Simulation summary

Task: estimate the r2SCAN+rVV10 result for Zn-Si co-doped wurtzite AlN with 8.33% Zn and 8.33% Si on the cation sites ((0001) film, εxx = εyy = -1%, single SQS cell (Al₄₀Zn₄Si₄N₄₈)).
Answer: mean atomic charge of Al from Bader analysis 2.50 e, mean atomic charge of Zn from Bader analysis 1.10 e, mean atomic charge of Si from Bader analysis 3.15 e and mean atomic charge of N from Bader analysis -2.44 e

Q: What does RPBE on rescaled rev-vdW-DF2 geometries give for atomic fluorine occupying a subsurface interstice of aluminum/cobalt-terminated CoAl(110) (most stable subsurface site at depths of 2.15 to 4.3 Å, 1.5 F per nm²) (remark: the same calculation in rev-vdW-DF2 missed its lab check on pure metals)?
A: The absorption energy E_abs of F referenced to HF(g) − 1/2 H₂(g) (negative when exothermic) is 3.78 eV and the relative energy (on-surface fluorine taken as zero) is 4.43 eV.

Q: What does binary-encounter-Bethe (BEB) theory on Hartree-Fock orbitals with an ωB97M-V threshold give for gaseous TeI3 (name: tellurium triiodide) (remark: not checked against measurements)?
A: The total ionization cross section at an incident electron energy of 70 eV is 19.9 Å², the total ionization cross section at an incident electron energy of 100 eV is 18.1 Å², the total ionization cross section at an incident electron energy of 200 eV is 12.9 Å², the total ionization cross section at an incident electron energy of 500 eV is 7.02 Å² and the total ionization cross section at an incident electron energy of 1000 eV is 4.12 Å².

Q: What does r2SCAN+rVV10 give for a vacuum-separated ZrO₂ (010) slab containing 6 cation layers and constructed from the monoclinic structure (space group P21/c) (after adsorption of 2 NH₃ per 27 Å² on each of the two surfaces) (remark: not checked against measurements)?
A: The average M–NH₂ bond length for surface NH₂ coordinated to 2 cations is 2.26 Å, the average Bader charge per surface NH₂ group with 2 cation neighbors is -0.61 e, the average M–NH₃ bond length for surface NH₃ coordinated to 1 cation is 2.45 Å, the mean net Bader charge of NH₃ attached to 1 cation at the surface is 0.05 e, the ⟨dM–O⟩ for surface μ_2-O is 2.03 Å and the average Bader charge on surface O atoms bonded to 2 cations is -1.28 e.

Task: estimate the HSE06 + Boltzmann transport with a constant mean free path result for C₂LuNi (Amm2, orthorhombic) (r2SCAN-relaxed structure, a < b < c) (remark: not checked against measurements; the lattice has imaginary phonons at 295 K in one or more functionals).
Answer: transverse Lorentz-force magnetoresistance Δρ/ρ (mean over three axes, B × MFP = 100 T nm) 0.51 %, transverse Lorentz-force magnetoresistance Δρ/ρ (mean over three axes, B × MFP = 1000 T nm) 20 %, longitudinal orbital magnetoresistance Δρ/ρ at Bℓ = 100 T nm, averaged over three axes 0.18 % and longitudinal orbital magnetoresistance Δρ/ρ at Bℓ = 1000 T nm, averaged over three axes 10 %

Q: What does harmonic transition-state theory on rev-vdW-DF2 give for the reaction Ru(tmm)* → Ru(CH2C(CH)CH2)* + H* on Ru(10-15) (tmm: trimethylenemethane) (remark: this method missed its lab check on barriers)?
A: The log10(kf/s⁻¹) at 200 °C is 7.4, the log10(kf/s⁻¹) at 300 °C is 8.3, the log10(kf/s⁻¹) at 400 °C is 8.9 and the log10 of the backward rate constant in site⁻¹ s⁻¹ at 300 °C and unit coverages is 6.3.

Q: What does optB88-vdW//rev-vdW-DF2 give for CH₃C(O)CHC(CH₂)O* → CH₃C(CH)O* + CH₂CO* on Si-terminated RhSi(011) (MnP-type, b < a < c) (remark: the same calculation in rev-vdW-DF2 missed its lab check)?
A: The energy barrier for the surface reaction from the adsorbed initial state is 1.35 eV.

Task: estimate the r2SCAN with HSE06 band edges result for Al on Ga's site in α-Ga2O3 (R-3c).
Answer: highest stable charge q 1 e and lowest stable defect charge state 0.00 e

Q: What does r2SCAN give for As on F's site in CaF2 (Fm-3m)?
A: The QTAIM charge of the As atom with the defect in the +4 charge state is 2.10 e, the QTAIM charge of the As atom with the defect in the +3 charge state is 1.43 e, the QTAIM charge of the As atom with the defect in the +2 charge state is 0.73 e, the QTAIM charge of the As atom with the defect in the +1 charge state is 0.04 e, the QTAIM charge of the As atom with the defect in the 0 charge state is -0.57 e and the QTAIM charge of the As atom with the defect in the -1 charge state is -1.25 e.

Q: What does PBE0-D3(BJ) give for the gas-phase reaction TaBr5 + H2O → TaBr4(OH) + HBr?
A: The imaginary frequency of the transition state (absolute value) is 495 cm^-1, the d(O-H) of the breaking bond in the transition state is 1.452 Å, the d(Ta-Br) of the breaking bond in the transition state is 2.992 Å, the forming Br-H bond length in the transition state is 1.545 Å and the forming Ta-O bond length in the transition state is 2.006 Å.

Task: estimate the r2SCAN+rVV10 on rescaled rev-vdW-DF2 geometries result for W substituting for one Co atom at a depth of 3.0 Å in Co/Si-terminated CoSi(100) (remark: the same calculation in rev-vdW-DF2 missed its lab check on pure metals; the slab may have a lower magnetic state).
Answer: solute segregation energy (zero at the corresponding site 4.3 Å deep, negative where this site is more stable) -0.27 eV

Q: What does r2SCAN give for a substitutional Ag atom (Ag_{C}) in carbon (Fd3̄m, cubic) (lowest-energy configuration for each charge state) (remark: the spin is unsure)?
A: The lowest principal value of the force dipole tensor at defect charge q = -1, Fermi level at the top of the valence band (positive when it dilates the crystal) is 35.7 eV, the middle principal elastic dipole moment at charge -1, Fermi level at VBM (sign convention: positive expands the crystal) is 36.4 eV and the highest principal component of the elastic dipole tensor, P_max (charge state -1, Fermi level at the valence band maximum, positive for expansion of the host) is 51.1 eV.

Q: What does HSE06 ΔSCF on r2SCAN+rVV10 geometries give for a C atom (bonded to H, O and 2 C) of intact adsorbed iPrOH on hydroxylated monoclinic HfO2(-111), with 2.3 terminal OH and 2.3 bridging OH per nm² (coverage 0.76 per nm²) (remark: not checked against measurements)?
A: The core-level C 1s binding-energy shift (relative to C bonded to H, O and 2 C in gaseous iPrOH) is -0.55 eV.

Task: estimate the PBEsol + defect scattering theory result for an O interstitial defect (Oᵢ) in silver (Fm3̄m, cubic).
Answer: dilute-limit defect resistivity per at.% 6.28 μΩ cm per at.%

Task: estimate the CCSD(T)//PBE0-D3(BJ) result for the gas-phase reaction AlF3(py) → AlF3 + pyridine (py: pyridine).
Answer: enthalpy of bond dissociation at 298 K 177.5 kJ mol⁻¹

Q: What does PBE0-D3(BJ)//ωB97X-D3(BJ) give for the gas-phase ligand-exchange reaction AlH(CH₃)₂ + SiH₂Cl₂ → AlH₂(CH₃) + SiHCl₂CH₃ (remark: not checked against measurements)?
A: The reaction enthalpy ΔHr (298 K) is -15.4 kJ mol⁻¹.